Calculated properties

Task: estimate the B3LYP result for Ti₃SnO₈ (space group C2/m).
Answer: calculated smallest direct gap 4.58 eV, calculated band-gap energy (incl. SOC) 4.54 eV, calculated density 4.04 g/cm^3 and formation energy with respect to competing phases 100 meV per atom

Task: estimate the DFT (r2SCAN) result for HfTa₈MoGa₂(131) (space group Cccm).
Answer: specific surface energy 2.47 J m⁻²

Q: What does perturbation theory (r2SCAN) give for Li₃Ti₄Ir₄CuSi₄ (space group P-43m) (temperature: 900, bands: hse06, carriers: holes, doping: 19)?
A: The ion-clamped dielectric constant passed to AMSET is 18.1.

Task: estimate the r2SCAN+rVV10 result for LiMg₂Bi₂ (space group C2/m).
Answer: shear modulus 16 GPa and Young's modulus E 39 GPa

Task: estimate the DFT (r2SCAN) result for Ta₃ReC₂ (space group P4mm).
Answer: heat of formation -0.55 eV atom⁻¹

Q: What does DFT (r2SCAN) give for the (0001) surface of Sr2MgTeO6 (space group R-3)?
A: The ionization energy is 4.53 eV.

Task: estimate the DFT (r2SCAN) result for Cs₂PbGe (space group P-42c) (temperature: 300).
Answer: highest principal lattice thermal conductivity (LTC) at room temperature from an r2SCAN phonon BTE calculation 0.21 W/(m·K), isotopically pure average lattice thermal conductivity at room temperature (r2SCAN, BTE) 0.19 W/(m·K), 4ph scattering rate Γ_4ph normalised by the total rate for heat-carrying modes at room temperature (BTE with r2SCAN force constants) 8.0 %, cutoff MFP giving half of the total lattice thermal conductivity at room temperature by the BTE with the r2SCAN meta-GGA 19.5 nm, phononic thermal conductivity κph parallel to the crystallographic a axis at room temperature from the BTE at the r2SCAN level 0.19 W/(m·K) and r2SCAN lattice thermal conductivity κL in the b direction at room temperature from the phonon Boltzmann equation 0.19 W/(m·K)

Q: What does DFT (r2SCAN) give for Li₂PtIn (space group P4/nmm)?
A: The photon-energy span of the hyperbolic band is 0.00 eV, the C* is 10, the L* is 85, the color coordinate a* is 0.00, the yellowness (b*) is 10 and the lowest principal plasma energy is 3.98 eV.